Crystal, Symmetry, Case, Functional, Remark, Formation energy [eV per atom]
Zr2Nb3Cr, R-3m, -, PET-OMat-S (machine-learned potential), -, 0.04
HfSnPtTe6, P3m1, -, DFT-LDA, doubtful: it includes the strain energy of another functional's geometry, -0.42
C3H9Br2IO, C2/c, -, r2SCAN meta-GGA, -, -0.31
ordered ScIn0.5Ga0.5O3, R-3, ordered R-3 structure with 33% unlike-atom pairs, MACE-MPA-0 (machine-learned potential), -, -2.70
TlZn2I5, C2, -, SCAN, doubtful: it includes the strain energy of another functional's geometry, -0.77
Ta2Nb3Pt, Cmmm, -, HSE06 hybrid DFT, -, -0.27
Pb2HgS2Te, Cm, -, WC, -, -0.44
CuPd3Au2Sn8, Pm, -, r2SCAN meta-GGA, -, -0.26